Task: estimate the LAK on r2SCAN geometries result for an O atom (bonded to 3 In; 2.91 Å from the defect) at an O vacancy (charge +2; the missing O was bonded to 2 In and 2 Zn; nearest metals Zn at 2.1 Å, In at 2.2 Å, In at 2.6 Å, Zn at 2.8 Å and Zn at 3.1 Å) in amorphous In-Ga-Zn oxide (In:Ga:Zn = 5:1:6) (remark: such values missed their lab check; a learned potential made the glass).
Answer: electric quadrupole coupling constant C_Q of the O-17 nucleus 5.12 MHz

Task: estimate the r2SCAN+rVV10 result for the reaction Si-N + HBr → Si-Br + H-N of one molecule with one Si-N bond in Si40O40N18C10H14 model of amorphous SiOCN with 11 at.% hydrogen (at one 1.78 Å bond picked as typical, with the attacked Si bonded to 1 O, 2 N and 1 C, and the leaving N to 3 Si at angles of 109° and 126° to the bond, at the transition state) (remark: the glass is a bond-switching model; the attacked bond doesn't fully break).
Answer: Bader effective charge of the Si being attacked 3.02 e, Bader effective charge of the departing N atom -2.10 e, Bader charge on the Br atom of the molecule -0.52 e and transferred-H Bader charge 0.35 e

Task: estimate the transition-state theory on RPBE//r2SCAN+rVV10 result for the etch step CF3I(g) → CF3 (on 1 In) + I (on 1 P) (CF3I breaking its C-I bond) on clean (110) surface of InP (periodic surface cell, 1.47 nm² in area) (remark: not checked against measurements).
Answer: log10 of the rate of passing over the activation barrier in s⁻¹ per available site, gas reactant at 1 Torr, 25 °C -15.9, log10 of the rate of passing over the activation barrier in s⁻¹ per available site, gas reactant at 1 Torr, 250 °C -8.4 and log10 of the rate of passing over the activation barrier in s⁻¹ per available site, gas reactant at 1 Torr, 600 °C -4.2

Q: What does rev-vdW-DF2 give for the reaction Ru(cymene)(chd)* → Ru(cyclo[CH2CHCHCHCHCH])(cymene)* + H* on Ru(10-15) (chd: 1,3-cyclohexadiene, cymene: p-cymene) (remark: this method missed its lab check; an adsorbate's ring lies on the surface, and has nearly left its metal)?
A: The forward activation barrier from the adsorbed reactant is 0.08 eV.